[HSE06+D3] I2Mg (R-3m, no. 166), 2D form, number of layers: 1: cleaving energy = 0.13 J m⁻²
[SCAN] ordered In0.5Al0.5As0.5Sb0.5 (Pmn21, no. 31): calculated min. direct gap = 0.607 eV
[HISS] PbO2 (Pnma) (remark: doubtful: the average over energy may be far from the value at the Fermi level itself, and can even change the other way): density of states within about 0.4 eV of the Fermi energy = 0.002 states/eV per atom
[PBEsol] Sc4PtAu3 (Pmmm), neutral Sc vacancy (next to 8 Au), 32-atom cell, from the pure elements: formation enthalpy = 1.90 eV
[r2SCAN+rVV10] CNb2Se2 (R-3m, no. 166): mean atomic volume = 17.5 Å³ per atom
[r2SCAN+rVV10] HfNi2Si2 (I4/mmm, no. 139), Mn(Si), substituted fraction x = 1/10: density of states within about 0.4 eV of the Fermi energy = 0.575 states/eV per atom, electron spin polarization in an energy window around E_F = -0.54 %, cell spin magnetic moment = 3.876 μ_B, largest on-site spin moment = 3.270 μ_B
[LDA] MgCd2ZnO4 (P1), neutral Mg vacancy, 32-atom cell: cell spin magnetic moment = 1.997 μ_B, largest on-site spin moment = 0.420 μ_B
[HSE06] C3Ta2Y2 (P-1, no. 2), V(C) (q = 0) (next to 3 Ta and 3 Y), pure-element reservoirs, 35-atom supercell (remark: doubtful: it includes the strain energy of another functional's geometry): formation enthalpy = 2.36 eV
[r2SCAN] BaO4U (Pbcm, no. 57), V(O) (q = 0) (site 2 of 3), 24-site supercell: calculated widest band gap in the vicinity of the Fermi level = 1.611 eV, calculated E_LUMO − E_HOMO = 0.000 eV
[HSE06] ordered In0.4Al0.6P0.2As0.8 (P1, no. 1), Si(P), substituted fraction x = 1/4 (remark: doubtful: it includes the strain energy of another functional's geometry): energy of substitution = 2.58 eV
[PBEsol] PdNi3Au3In3 (P3m1), neutral Ni vacancy (next to 5 Au, 3 In and 3 Ni), 30-atom cell, from the pure elements: formation enthalpy = 0.56 eV
[PBEsol] Cs2F4O2Os (I4/mmm, no. 139), N(O), substituted fraction x = 1/8 (remark: doubtful: two programs disagree under PBEsol): largest on-site spin moment = 0.712 μ_B
[HSE06+D3(BJ)] S3Se5TaW3 (P3m1, no. 156), H(i) (q = 0), pure-element reservoirs, 36-atom supercell (remark: doubtful: it includes the strain energy of another functional's geometry): formation enthalpy = -0.90 eV
[PBEsol] Ba2HO6Os (Cm, no. 8) (remark: not the ground state; doubtful: the moment doesn't fit the electron count, so bands are partly filled on this k-mesh): largest on-site spin moment = 0.402 μ_B
[TM] CoMoNi (P3m1, no. 156), (11-20)-oriented surface, 3.9 Å slab: WF = 4.33 eV
[r2SCAN] CuIn3Pd12 (P4/mmm, no. 123), Sn(In) (site 1 of 2), substituted fraction x = 1/6: density of states within about 0.4 eV of the Fermi energy = 0.707 states/eV per atom